Calculated properties

Within r2SCAN+U, CaMnB2O6 (space group R-3, No. 148) is found to have a calculated E_gap of 2.60 eV.
Pd2RbSb2 (space group I4/mmm, No. 139) was studied in r2SCAN, where its E_form equals -0.48 eV/atom.
Si3O4BrCl3 (space group C2) was studied in DD-r2SCANH with spin-orbit coupling, where its Eg^dir − Eg (DD-r2SCANH) equals 0.03 eV.
Within r2SCAN, Mo3W3Rb2S6 (space group P-6, No. 174) is found to have a theoretical density of 6.27 g/cm3, a decomposition energy ΔEd (compound minus competing phases) of 25 meV/atom and an atomization energy per atom of 5.13 eV/atom.
Within r2SCAN+rVV10, BiAgRb2I6 (space group P-3m1, No. 164) is found to have an average volume per atom of 41.8 Å³ per atom.
Ta2RhS6 (space group C2/m, No. 12) was studied in rev-vdW-DF2, where its net spin moment equals 0.00 μB per atom.
Nb9Se (space group C2/m, No. 12) (NSP calculation) was studied in r2SCAN, where its calculated E_gap equals 0.00 eV.
ZnCrO4 (space group Cmcm) was studied in r2SCAN, where its energy cost of O2 loss equals 1.38 eV per molecule and its first-step weight loss due to O2 release equals 13.2 %.
Within r2SCAN+U+rVV10, WFeCl6 (space group C2/c, No. 15) is found to have a largest local moment of 3.58 μB, a μ_0M_s of 0.00 T and a lowest energy among non-FM spin configurations, referenced to FM of -8 meV per magnetic atom.
Within r2SCAN+U, FeCoBa3O7 (space group Cm, No. 8) is found to have a net spin moment of 0.00 μB per atom.
Within r2SCAN, Au4Al (space group P4/m) is found to have an E_form of -0.16 eV/atom.
Sr6ThO8 (space group Cmmm) was studied in r2SCAN, where its average volume per atom equals 18.3 Å³ per atom.